{"compound": "In5AlAs2Sb4", "space_group": "P3m1, #156", "method": "DFT-PBEsol", "softest optical mode frequency at q = 0 (negative if unstable) [cm-1]": 23.31}
{"compound": "Zn2N", "space_group": "Pnnm, #58", "method": "DFT (LDA)", "volume per atom [Å^3/atom]": 11.3}
{"compound": "Ag2BiAsO6", "space_group": "C2, #5", "method": "DFT (LDA)", "computed energy band gap [eV]": 0.00}
{"compound": "Fe2Ni3", "space_group": "I4/mmm", "method": "PBEsol+SOC", "density of states N(E) averaged over approximately E_F ± 0.2 eV [states/eV per atom]": 0.752, "largest atomic spin magnetic moment [Bohr magnetons]": 2.626, "maximum on-site orbital magnetic moment (absolute value) [Bohr magnetons]": 0.055}
{"compound": "NiCuTe", "space_group": "F-43m", "system": "-3% biaxial strain in the (001) plane, other dimensions held", "method": "DFT (LDA)", "density of states N(E) averaged over approximately E_F ± 0.2 eV [states/eV per atom]": 0.460, "average Fermi velocity [10⁵ m/s]": 6.508, "E_strained − E_unstrained [meV atom⁻¹]": 26.52, "mean in-plane stress σ_∥ (positive = tensile) [GPa]": -9.610}
{"compound": "In3Au4Zn", "space_group": "P4/mmm, #123", "method": "PET-MAD-S 1.6 (machine-learned potential)", "E_form [eV per atom]": -0.11}
{"compound": "SrBi2In2O7", "space_group": "R32, #155", "method": "DFT-r2SCAN", "E_form [eV per atom]": -1.67}
{"compound": "KScSe2", "space_group": "R-3m, #166", "method": "DFT-PBEsol", "volume per atom [Å^3/atom]": 25.4}
{"compound": "Al5N2As3", "space_group": "Imm2", "method": "MS2", "remark": "doubtful: it includes the strain energy of another functional's geometry", "E_form [eV per atom]": -0.72}
{"compound": "Li3VSe4", "space_group": "P-43m", "method": "DFT-PBEsol", "E_form [eV per atom]": -0.91}
{"compound": "SrGaTaSe5", "space_group": "C2/c, #15", "method": "DFT-HSE06", "remark": "doubtful: it includes the strain energy of another functional's geometry", "E_form [eV per atom]": -1.04}
{"compound": "ordered In0.75Al0.25P0.75As0.25", "space_group": "Cm, #8", "method": "DFT-r2SCAN", "computed energy band gap [eV]": 1.39}
{"compound": "GaAl3P3Sb", "space_group": "Amm2", "method": "MACE-MPA-0 (machine-learned potential)", "θ_D from the mean sound velocity [K]": 394.0}
{"compound": "ordered Ta4AlSi0.5Ge0.5", "space_group": "P422, #89", "method": "DFT-r2SCAN", "volume per atom [Å^3/atom]": 16.7}
{"compound": "Ca2PtAuP2", "space_group": "Amm2, #38", "method": "r²SCAN-L", "density of states N(E) averaged over approximately E_F ± 0.4 eV [states/eV per atom]": 0.311}
{"compound": "Rb2SF4Br2", "space_group": "I4/mmm, #139", "method": "DFT (LDA)", "computed energy band gap [eV]": 0.92}